First-principles data

With HSE06 on r2SCAN geometries, we obtain for an O atom (bonded to 1 In, 1 Ga and 2 Zn; 3.00 Å from the defect) at an O vacancy holding one H (charge +1; as H on metal; the missing O was bonded to 1 In, 1 Ga and 1 Zn; nearest metals Ga at 2.0 Å, In at 2.3 Å, Zn at 2.5 Å, Ga at 2.8 Å and Ga at 3.2 Å) in amorphous InGaZnO4 (a-InGaZnO4) (remark: such values missed their lab check; a learned potential made the glass) a C_Q(¹⁷O) of -3.19 MHz.